At the one-shot HSE06 on r2SCAN+rVV10 orbitals and geometries level, a free-standing ZrO2 slab (parent phase: polar orthorhombic Pca21, orientation: (001), cation layers: 8) (P along [001], double-sided H2O adsorption (2 per face) with 1 H⁺ removed at P+ and re-adsorbed at P−, all per 27 Å² cell) (remark: not checked against measurements; sensitive to the arrangement of H; the k-mesh can miss a band edge) shows an electron affinity (from the bulk band edge, polarization's positive face) of 1.24 eV and an electron affinity (from the bulk band edge, polarization's negative face) of 0.59 eV.

At the one-shot HSE06 on r2SCAN+rVV10 orbitals and geometries level, a freestanding Hf0.5Zr0.5O2 membrane with (001) faces and 6 cation layers, derived from the centrosymmetric Pbcn polymorph (indexing cell: 5.0 × 5.7 × 5.2 Å, cation order: alternating Hf/Zr planes, H2O coverage: 1 per 28 Å² cell on each face) (remark: not checked against measurements; sensitive to the arrangement of H; the k-mesh can miss a band edge) shows an electron affinity (from the bulk band edge, mean of both faces) of 1.07 eV.

At the one-shot HSE06 on r2SCAN+rVV10 orbitals and geometries level, an M-phase (P21/c) HfO2 (111) film with 5 layers of metal ions and vacuum on both sides (49 Å² surface cell, 4 H2O added to each of the top and bottom faces) (remark: not checked against measurements; sensitive to the arrangement of H; the k-mesh can miss a band edge) shows an electron affinity (from the bulk band edge, mean of both faces) of 1.29 eV.